ordered Sc0.5Ga0.5N [P3m1], +3% biaxial strain in the (11-20) plane, other dimensions held
functional: GLLB-SC
conduction-band effective mass: 0.22 m₀

Pb6O [P-31c], -2% biaxial strain in the (0001) plane
functional: DFT-PBE
D(E) averaged from about 0.4 eV below to about 0.4 eV above EF: 0.452 states/eV per atom
average in-plane stress (tensile positive): -0.889 GPa

CuAu-ordered Ga0.5Al0.5N, +2% biaxial strain in the (001) plane
functional: GW (G0W0 from PBE)
computed Eg^dir: 3.896 eV

In5AlAs6 [Immm]
functional: TPSS
remark: doubtful: it includes the strain energy of another functional's geometry
formation energy: 0.1 eV atom⁻¹

Mg2Cd2Se3Te [P3m1], +1.2% biaxial strain in the (0001) plane
functional: SevenNet-0+D3(BJ) (machine-learned potential)
V/N: 29 Å³ per atom

ordered W0.75Mo0.25 [Pm-3m]
functional: DFT (r2SCAN)
V/N: 16 Å³ per atom

paraelectric lithium tantalate, +4.5% biaxial strain in the (0001) plane
functional: DFT (r2SCAN)
hole conductivity effective mass (directional harmonic mean): 2.071 m₀
average in-plane stress (tensile positive): 11.13 GPa

LaInS3 [P3m1]
functional: DFT-PBE
minimum optical phonon frequency ω_min at the Γ point (imaginary modes negative): 11.07 cm⁻¹
orientationally averaged electronic relative permittivity εr,∞: 6.464

GeSn2 [I-4m2]
functional: r2SCAN+rVV10
formation energy: 0.0 eV atom⁻¹

BaMnGe [P4/nmm]
functional: MACE-MPA-0 (machine-learned potential)
remark: doubtful: it relaxed to a cell whose proportions differ from the given one's by over 8%
formation energy: -0.3 eV atom⁻¹

BaSrF2Cl2 [Imma], +1.5% uniaxial strain along [001]
functional: TPSS
computed bandgap energy: 5.9 eV

Ta6AlSiC4 [P-6m2]
functional: DFT-PBE
D(E) averaged from about 0.4 eV below to about 0.4 eV above EF: 0.334 states/eV per atom

ordered Ti0.5Hf0.5S2 [P-3m1]
functional: PET-OMat-S (machine-learned potential)
remark: doubtful: it includes the strain energy of another functional's geometry
formation energy: -1.4 eV atom⁻¹

PdCo3Ge2Si2 [Pm]
functional: DFT-PBE
formation energy: -0.4 eV atom⁻¹

SbP2 [P21/m]
functional: DFT (LDA)
formation energy: 0.2 eV atom⁻¹

ordered SnS1.5Se0.5 [P3m1], +1% biaxial strain in the (0001) plane
functional: optB88-vdW
V/N: 25 Å³ per atom